monoclinic VFe2Pd4Pt2 in No. 12
functional: r²SCAN
remark: doubtful
density of states within about 0.4 eV of the Fermi level: 0.629 states/eV per atom
spin polarisation near the Fermi level: -49.82 %
largest spin moment on one atom: 3.367 μB
energy of mixing from VFe2Pd6 and VFe2Pt6 in the Fmmm structure: -10.51 meV/atom

MoMnCo2 in P4/mmm
functional: r²SCAN
remark: doubtful
lattice constant a: 3.637 Å
lattice constant c: 3.757 Å

monoclinic V6C5 in No. 12, (110)-oriented surface, 8.4 Å thick
functional: r²SCAN
density of states within about 0.2 eV of the Fermi level: 0.631 states/eV per atom

thortveitite-type scandium digermanate in No. 12, (110)-oriented surface, 15.4 Å thick
functional: r2SCAN+D3(BJ)-ATM
remark: doubtful: it includes the strain energy of another functional's geometry
surface energy: 1.12 J/m2

trigonal Mg2MnI6 in No. 162
functional: HSE06
largest spin moment on one atom: 4.539 μB

orthorhombic CsClF2 in No. 58
functional: PBEsol
volume: 26.2 Å³/atom

K5AuCl4 in C2/m, (010) surface, 4.4 Å film
functional: optPBE-vdW
ionization energy: 5.21 eV

tetragonal MnPt4Ni5 in No. 83, (101)-oriented surface, 9.2 Å thick
functional: HSE06
theoretical band gap: 0.00 eV

tetragonal Cs2NaFeCl6 (cesium sodium iron chloride) in No. 139, Se at the Cl position, 1 out of 18
functional: AM05
remark: doubtful: it includes the strain energy of another functional's geometry
substitution energy: 2.41 eV

tetragonal RhPd12Ag3 in No. 123
functional: r²SCAN
lattice constant a: 3.933 Å
lattice constant c: 15.80 Å

rhombohedral Ca4Ag2ZnGa in No. 166, Cd at the Ag position, 1 out of 8
functional: r²SCAN
substitution energy: -0.25 eV

tetragonal Nb2Ru3Al in No. 123, neutral Nb-on-Ru antisite defect (8-fold site), 24-atom supercell, referenced to the pure elements
functional: HSE06
remark: doubtful: it includes the strain energy of another functional's geometry
formation energy: -0.41 eV

Co2Ag2Cu in R3m, (11-20) surface, 4.0 Å film
functional: r²SCAN
mean distance to the nearest neighbour: 2.476 Å
distance between the film's outermost nuclei: 2.951 Å
shortest distance between two atoms: 2.109 Å

Sr2Au in Pnnm
functional: r²SCAN
volume: 41.6 Å³/atom

orthorhombic CaNbBi2O8 in No. 65
functional: r²SCAN
volume: 13.8 Å³/atom

cubic Ti3AuH3 in No. 223, Mo at the Ti position, 1 out of 12
functional: PBEsol
substitution energy: 1.22 eV